At the r2SCAN+rVV10 with HSE06 band edges level, Sn replacing In in CuInGeSe₄ [I4̄] (in the growth that favours it most) shows a formation energy with Fermi level at valence band top (charge +1) of -0.26 eV, a formation energy with Fermi level at valence band top (charge 0) of 1.02 eV and a formation energy with Fermi level at valence band top (charge -1) of 2.47 eV. According to r2SCAN+rVV10 with HSE06 band edges, antisite Se on the Mo sublattice in 3R-molybdenum sulfoselenide (in the growth that favours it most) has a formation energy with Fermi level in mid gap of 3.34 eV. According to r2SCAN+rVV10 with HSE06 band edges, a vacancy on the Cl sublattice in scandium oxide chloride [Pmmn] (in the growth that favours it most) (remark: further charges may be stable) has a formation energy with Fermi level in mid gap of -0.29 eV. According to r2SCAN with HSE06 band edges, As replacing S in Ag₄P₂S₇ [C2/c] (site 4e at 0 -0.0 0.25) has a zero phonon line (electron capture at charge 0) of 1.75 eV, a relaxation energy (electron capture at charge 0) of 0.24 eV, a mean phonon energy (electron capture at charge 0) of 40 meV, a lower bound on the Huang Rhys factor (electron capture at charge 0) of 6.1, a classical barrier to nonradiative capture (electron capture at charge 0) of 2.33 eV and an emission peak if radiative (electron capture at charge 0) of 1.51 eV. At the r2SCAN meta-GGA level, a La₃MnAlS₇(101̄0) slab [P6₃] (top layer S, then S and La) shows a computed gap at face of 1.85 eV. At the r2SCAN meta-GGA level, diffusion of interstitial Fe in ordered zinc-blende InGaAs₂ [P4̄m2] (q = +2, unpaired electrons: 4) (remark: The search reached its limit of time before it had tried every likely hop, so a lower path is likelier than usual) shows a migration barrier (within the (0 0 1) plane) of 0.47 eV and a upper bound on the migration barrier (in all three dimensions) of 0.69 eV. According to r2SCAN meta-GGA, a CePtAl₄Ge₂(101̄1) slab [R3̄m] (top layer Al, then Ge and, on the other side, top layer Ce, then Al) has a mean surface energy of 1.30 J/m² and a mean tensile surface stress averaged over directions of 0.8 N/m. According to r2SCAN with HSE06 band edges, Cl on O's site in Mg2(SeO3)F2 [Pnma] (site 4c at 0.16 0.25 0.1, in the growth that favours it most) has a formation energy with Fermi level in mid gap of 2.12 eV. According to HSE06 hybrid DFT, a MnSc₂O₄(111) slab [Fd3̄m] (top layer half a layer of Sc, then Mn, from the bulk band edges) has an electron affinity of -0.58 eV. At the r2SCAN meta-GGA level, antipovite (Cu₅O₂(PO₄)₂) shows a nearest neighbours (P–O) of 1.51 Å and a nearest neighbours (Cu–O) of 1.88 Å. At the r2SCAN meta-GGA level, a neutral vacancy on the Ga sublattice in Ga₇AlO₁₂ [P1̄] (site 2i at 0.41 0.41 0.8, Ga-rich) shows a formation energy of 9.51 eV. At the r2SCAN meta-GGA level, a UTcC₂(111) slab [Pnma] (top layer C (out of UC), then U, Tc, C, Tc, U (out of UC) and 4 C) shows a surface energy of 2.01 J/m². According to r2SCAN+rVV10, a neutral Te vacancy in CdAlBiTe [R3m] (Te-rich) has a change of net moment of 0.0 μB. At the r2SCAN meta-GGA level, an YFeCo₃B(101̄0) slab [P6/mmm] (top layer FeB, then 4 Co and, on the other side, top layer Y₂Co₂, then FeB) shows a mean surface energy of 2.20 J/m² and a mean tensile surface stress averaged over directions of 2.1 N/m. At the r2SCAN with HSE06 band edges level, Al replacing Ti in Cs₃LiTi₇O₁₆ [P1] (site 1a at 0.2 0.1 0.62) shows a zero phonon line (electron capture at charge 0) of 3.51 eV, a relaxation energy (electron capture at charge 0) of 1.37 eV, a mean phonon energy (electron capture at charge 0) of 58 meV, a lower bound on the Huang Rhys factor (electron capture at charge 0) of 23.8, a classical barrier to nonradiative capture (electron capture at charge 0) of 0.83 eV and an emission peak if radiative (electron capture at charge 0) of 2.14 eV. According to r2SCAN meta-GGA, the (110) surface of GaAlP2 [I-42d] (ending in GaAlP2 over GaAlP2, from the bulk band edges) has an ionization potential of 5.74 eV.